{"compound": "rhombohedral Ag3CuGe4P4S4", "space_group": "R3m", "method": "HSE06 hybrid DFT", "remark": "doubtful: it includes the strain energy of another functional's geometry", "alloy formation enthalpy from the R3m parent compounds CuGePS and AgGePS [meV per atom]": 14.89}